Formula	Space group	Case	Functional	Remark	Result
K1 Pb3 Sb1 Te5	R3m	-	r2SCAN+rVV10	without LO-TO splitting	highest phonon wavenumber at q = 0 (without LO–TO splitting) 154 cm^-1
B4 Ga1 Ta3	P-6m2	-	anisotropic Eliashberg theory in PBEsol	-	anisotropic Eliashberg T_c 0.5 K
Li2 Pb1 Sn2	Cmmm	-	r²SCAN	-	density 6.68 g/cm³; cohesive energy E_c 2.71 eV/atom; DOS at the Fermi level 0.343 per eV per atom
Ba1 Li8	P-3m1	-	r²SCAN	-	frequency of the highest optical mode at q = 0 neglecting LO–TO splitting 322 cm^-1; wavenumber of the softest optical phonon 57 cm^-1; in-phase vibration frequency of Ba and its periodic replicas 46 cm^-1
Pt1 Ru1 Zr4	I422	wavelength: 633, thickness: 10	r²SCAN	-	lowest of the three principal plasma energies 3.26 eV; intermediate-to-maximum principal plasma frequency ratio 1; optical reflectivity at a wavelength of 633 nm 57 %; Q_LSP (−ε′/ε″) at 633 nm 0.01; CIE 1976 lightness (L*) 80; CIELAB a* 0.00
B2 Be2 O7 Th1	Pnma	-	r²SCAN	-	V/N 8.4 Å³/atom
RbZn2Cl5	P31m	-	r²SCAN	-	highest longitudinal piezoelectric stress constant 0.34 C/m²; maximum longitudinal piezoelectric coefficient d_33 23.0 pC/N; maximum piezoelectric voltage constant g_33 389.2 mV m/N; largest shear piezoelectric strain constant 18.3 pC/N; hydrostatic piezoelectric charge coefficient 21.2 pC/N; maximum thickness-mode coupling k_t² for longitudinal bulk acoustic waves 12.8 %
LiMgHg5	P4/mmm	wavelength: 250, thickness: 10	PBEsol, from the optical spectrum	-	Drude plasma energy ħω_p 7.01 eV